When Au hopping between interstitial positions in GaP (path: the lowest for long-range travel, charge +1) is calculated with r2SCAN (remark: a rival form or path lies close; not checked against measurements), the minimum eigenvalue of ΔPij = Pij(saddle) − ⟨Pij(ground state)⟩, averaged over orientations, P being the elastic dipole tensor (positive for expansion) is -5.6 eV, the ΔP2 (ΔP1 ≤ ΔP2 ≤ ΔP3), principal values of the saddle-point elastic dipole minus the orientation-averaged ground-state dipole, positive = expansive is -2.2 eV and the largest principal value of the saddle-point elastic dipole tensor relative to the orientationally averaged ground-state dipole tensor (positive for lattice expansion) is 6.7 eV.